Calculations on holmium oxychloride (HoOCl) (space group R-3m) with r2SCAN+rVV10 yield a formation energy of -3.56 eV/atom. When HoOCl (P4/nmm) is measured, the formation enthalpy is -239.2 kcal/mol (298 K). With an optimally tuned hybrid (PBE-based), we obtain for Rb₃YO₃ (space group C2/m) a tuned share of exact exchange at short range of 25.8 % and a spread of the Wannier function that it's tuned on of 1.41 Å². With optB86b-vdW, we obtain for monoclinic palladium diselenide a density of 7.22 g/cm³, an energy above competing phases of 9 meV/atom and a states at Fermi level of 0.21 per eV per atom. Measurements on PdSe2 (distorted pyrite-type orthorhombic, Pbca) find a density of 6.77 g/cm³. With r2SCAN+U+rVV10, we obtain for AgMnSbBr₆ (space group P312) (remark: the magnetic order is undecided) a largest atomic moment of 4.57 μB, a magnetisation of 0.00 T and a lead of parallel spins over the best other order of 0.0 meV per magnetic atom. With vdW-DF-cx, we obtain for ZnPdO₃ (space group R-3) a calculated least direct gap of 1.32 eV. Calculations on LiB3O5 (space group P1) with r2SCAN0 yield a magnetic moment of 0.00 μB/atom. Calculations on La3Lu4Th4 (space group I4/mmm) with r²SCAN yield a formation energy of 0.04 eV/atom. Calculations on MgHf₂Hg₃ (space group P4/mmm) with r²SCAN yield a shear modulus of 35 GPa and a Young's modulus of 94 GPa. Calculations on InAlTe₃ (space group Cc) with r2SCAN+rVV10 yield a volume of 33.9 Å³/atom. Calculations on TmNi₄B₄ (space group P4₂/nmc) with PBE (remark: 4f moments left out) yield a magnetic moment of 0.00 μB/atom. Calculations on Cs₄HgCrCl₈ (space group C2/m) with r2SCAN+U yield a volume of 33.7 Å³/atom. Calculations on RaBiO3 (space group Pm-3m) with r²SCAN yield a volume of 17.1 Å³/atom. With r²SCAN, we obtain for LuYMgCd (space group F-43m) a volume of 25.8 Å³/atom. Calculations on LiBeGeO₃ (space group P-1) with HSE06 yield a volume of 11.0 Å³/atom. Calculations on CoThBr₆ (space group R3) with r2SCAN+U yield a formation energy of -1.47 eV/atom. With HSEsol, we obtain for Rb₂AlS₂I (space group Ama2) a calculated band gap of 4.22 eV.